{"formula": "H-covered Si(111) with one adatom bound to each topmost Si", "case": "etch step (*Si)Si(OH)3 + H2O(g) → *SiH + Si(OH)4(g) (H2O breaking the last Si-Si back bond; once the site has reacted with 2 H2O), 1.15 nm² cell", "xc": "transition-state theory on HSE06-D3(BJ)//r2SCAN+rVV10 with a CCSD(T) cluster correction", "remark": "r2SCAN+rVV10 missed its lab check on barriers", "log10 of the rate of crossing the barrier in s⁻¹ (from the gas at 1 Torr, per free site, 25 °C)": -17.8, "log10 of the rate of crossing the barrier in s⁻¹ (from the gas at 1 Torr, per free site, 250 °C)": -9.6, "log10 of the rate of crossing the barrier in s⁻¹ (from the gas at 1 Torr, per free site, 600 °C)": -5.2, "log10 of the rate constant of crossing the barrier in s⁻¹ (from the adsorbed state, 25 °C)": -13.8, "log10 of the rate constant of crossing the barrier in s⁻¹ (from the adsorbed state, 250 °C)": -3.0, "log10 of the rate constant of crossing the barrier in s⁻¹ (from the adsorbed state, 600 °C)": 2.7}